Simulation summary

Calculations on the elementary step CH$_{2}$C(CH)OH* + * → CH$_{2}$C(CH)O* + H* on Ru(10$\bar{1}$5) with optB88-vdW//rev-vdW-DF2 (remark: the same calculation in rev-vdW-DF2 missed its lab check) yield an activation barrier relative to the adsorbed reactant of 0.41 eV.
With LAK on r2SCAN geometries, we obtain for an O atom (bonded to 2 In and 1 Ga; 3.00 Å from the defect) at an O vacancy (charge 0; the missing O was bonded to 1 In and 1 Ga; nearest metals In at 1.6 Å, Ga at 1.6 Å, In at 3.2 Å, Zn at 3.6 Å and Ga at 3.8 Å) in InGaZnO$_{4}$ in a low-density amorphous state at 4.75 g/cm³ (remark: such values missed their lab check; a learned potential made the glass) an oxygen-17 quadrupolar coupling C_Q of -3.97 MHz.